First-principles data

Formula  System  Functional  Remark  Hirshfeld-partitioned spin magnetization on Na [Bohr magnetons]  Total magnetization [Bohr magnetons]
single Na atom on freestanding pristine monolayer GaSe  at the relaxed adatom position  r²SCAN+rVV10  the spin state depends on the k-mesh  0.08  1
one Na atom on free-standing pristine monolayer 1T-SnS2  at the transition state for passing through  r²SCAN+rVV10  the spin state depends on the k-mesh  0.00  1
Na adatom on porous free-standing graphene lacking one six-atom ring, with 6 in-plane O atoms taking the place of the rim atoms  at the relaxed adatom position  r²SCAN+rVV10  the spin state depends on the k-mesh  0.00  0.65
one Na atom on free-standing 1L 1H-MoS2 with a 21.8°-misoriented 5-7 tilt boundary with Mo-Mo bonds  at the transition state for crossing the sheet  r²SCAN+rVV10  the spin state depends on the k-mesh  0.01  1